Simulation summary

With r2SCAN+rVV10//rev-vdW-DF2, we obtain for OH* → H* + O* on Si-terminated TiSi$_{2}$(111) in the C54 structure (remark: the same calculation in rev-vdW-DF2 missed its lab check) an activation barrier from the adsorbed reactant of 0.72 eV.
Calculations on the elementary step CCHCHCCHC* → CHCCHCHC* + C* over Rh(111) in the presence of 3.0 preadsorbed I* per nm² (cell cross-section 1.01 nm^2) with optB88-vdW//rev-vdW-DF2 (remark: the same calculation in rev-vdW-DF2 missed its lab check on clean surfaces' barriers) yield an activation barrier from the adsorbed reactant of 1.35 eV, a reverse activation barrier from the separately adsorbed products of 1.31 eV and an energy of the transition state less that on the clean surface, both relative to the gas of 0.48 eV.
Calculations on the reaction Mo(N(CH3)2)4* → Mo(CH3NCH2)(N(CH3)2)3* + H* on Mo(110) precovered with 4.6 NH per nm² (cell cross-section 1.75 nm^2) with optB88-vdW//rev-vdW-DF2 (remark: the same calculation in rev-vdW-DF2 missed its lab check on clean surfaces' barriers) yield an activation barrier from the adsorbed reactant of 0.43 eV, an energy of the transition state relative to the gas-phase reactant of -2.50 eV and an energy of the transition state less that on the clean surface, both relative to the gas of 1.02 eV.
Calculations on H loss from cyclo[C(C)CCHCHCHCH]* to the surface, giving cyclo[C(C)CCCHCHCH]* + H*, on Ru(10$\bar{1}$5) with r2SCAN+rVV10//rev-vdW-DF2 (remark: the same calculation in rev-vdW-DF2 missed its lab check) yield an activation barrier from the adsorbed reactant of 1.23 eV.
Calculations on splitting of chemisorbed TiCl$_{2}$ into adsorbed TiCl and a chlorine adatom on Al-terminated Al$_{3}$Ti(110) with optB88-vdW//rev-vdW-DF2 (remark: the same calculation in rev-vdW-DF2 missed its lab check) yield an activation barrier from the adsorbed reactant of 0.84 eV.
With RPBE//rev-vdW-DF2, we obtain for CH$_{3}$CH* → CH$_{2}$CH* + H* on the Mo/Si-terminated (110) surface of tetragonal MoSi$_{2}$ an activation barrier from the adsorbed reactant of 0.66 eV.
With optB88-vdW//rev-vdW-DF2, we obtain for the reaction Al(iPr-amd)(C2H5)2* → Al(iPr-amd)(C2H5)* + C2H5* on Al/Co-terminated CoAl(110) (iPr-amd: N,N'-diisopropylacetamidinate) (remark: the same calculation in rev-vdW-DF2 missed its lab check; the saddle has no imaginary mode on a rigid slab) an activation barrier from the adsorbed reactant of 0.31 eV and an energy of the transition state relative to the gas-phase reactant of -1.15 eV.
Calculations on the reaction MeCpH* → (MeCp)* + H* on Ir(111) (MeCpH: 1-methylcyclopentadiene) with r2SCAN+rVV10//rev-vdW-DF2 (remark: the same calculation in rev-vdW-DF2 missed its lab check) yield an activation barrier from the adsorbed reactant of 0.53 eV and an energy of the transition state relative to the gas-phase reactant of -2.40 eV.